First-principles data

Ta2SbAsO10 (space group No. 81) / r2SCAN+D3(BJ)-ATM / average electron effective mass 0.57 mₑ
TiGeN2O (space group No. 9) / AM05 (remark: doubtful) / average electron effective mass 2.21 mₑ
RbK3Cu4O4 (space group Imm2) / r2SCAN+D4 / average electron effective mass 1.05 mₑ
RbCdYBr3Cl3 (space group No. 1) / optB88-vdW (remark: doubtful: it relaxed to a cell whose proportions differ from the given one's by over 8%) / average electron effective mass 0.56 mₑ
In5Ga2N7 (space group No. 119) / HSE / average electron effective mass 0.09 mₑ
Ca3MgC4N8 (space group No. 166) / GGA-PBEsol / average electron effective mass 0.60 mₑ
Ag2HgSiOTe3 (space group Cm) / HSEsol+SOC / average electron effective mass 0.16 mₑ
Cd2BeZnS3Se (space group No. 6) / mBJ / average electron effective mass 0.27 mₑ